Computed values

1. Pb$_2$SeTe (Pm), As$_\text{Te}$ (site 3 of 3), 1 in 6: DFT-PBEsol (remark: doubtful) substitutional energy 0.96 eV
2. Hf2Zr3S7Se3 (Cm), sheet, 1 layer: r2SCAN+D3(BJ) electron affinity 5.14 eV
3. Nb6FeSn2 (P31m): HISS DOS near E$_F$ (about ±0.4 eV) 0.411 states/eV per atom
4. ErAgTe$_2$ (P$\bar{4}$2$_1$m): DFT-HSE06 (remark: doubtful) computed bandgap energy 1.46 eV
5. MoSi$_3$C$_4$ (Pmm2): BEEF-vdW formation energy from the elements 0.10 eV/atom
6. ScAgSe$_2$ (P$\bar{4}$2$_1$m), V$_\text{Sc}^{0}$, 32-atom cell, from the pure elements: DFT-PBEsol ΔE$_f$ 5.78 eV
7. Ba$_2$Al (I4/mmm), Hg$_\text{Al}$, 1 in 9: DFT-HSE06 (remark: doubtful) substitutional energy -1.04 eV
8. Mg2STe (I-42d): MS1 cell volume per atom 27.9 A^3/atom
9. CrRh$_2$ (10$\bar{1}$0) (P$\bar{6}$2m), 18.4 Å film: DFT-PBEsol surface energy γ 2.71 J m-2
10. Ti2FeAl3 (P63/mmc): SevenNet-l3i5 (machine-learned potential) formation energy from the elements -0.42 eV/atom
11. LaY$_4$P$_5$ (0 1 0) (Immm), 11.4 Å film: DFT-r2SCAN DOS near E$_F$ (about ±0.2 eV) 0.025 states/eV per atom
12. Ti$_3$Ni$_4$Ge$_2$Si$_2$ (C2/m), Pd$_\text{Ni}$, 1 in 12: DFT-r2SCAN substitutional energy 0.34 eV
13. SrCo$_2$PAs (1 0 0) (I4mm), 3.8 Å film: PBEsol+SOC computed bandgap energy 0.00 eV
14. 1T-HfTe$_2$, As$_\text{Te}$, 1 in 18: rev-vdW-DF2 DOS near E$_F$ (about ±0.4 eV) 0.231 states/eV per atom
15. Hf$_4$TaSe$_{10}$ (P$\bar{3}$m1), F$_\text{i}^{0}$, 45-atom cell, from the pure elements: r2SCAN+D3(BJ)-ATM (remark: doubtful: it includes the strain energy of another functional's geometry) ΔE$_f$ -1.59 eV
16. Mo3S3I (R-3), neutral S interstitial, 28-atom cell: r2SCAN-L DOS near E$_F$ (about ±0.4 eV) 0.490 states/eV per atom